Calculated properties

According to r2SCAN ΔSCF, the point defect Hf$_{In}$ in IGZO (InGaZnO$_4$) (P2/m) (Ga and Zn ordered in rows, charge +1, on the In site with 6 O at 2.17 to 2.23 Å, atom: O with 2 Ga at 1.86 to 2.06 Å and 2 Zn at 2.04 Å, 5.0 Å from the defect) (remark: such values missed their lab check) has an O 1s XPS chemical shift vs. the equivalent site in the defect-free crystal of 0.71 eV, a ΔE$_B$(O 1s) relative to the perfect-crystal O site average of 0.78 eV, an O 1s initial-state CLS vs. the equivalent site in defect-free bulk of 0.73 eV and a final-state term of the O 1s CLS (referenced to the equivalent site in the defect-free bulk) of -0.02 eV.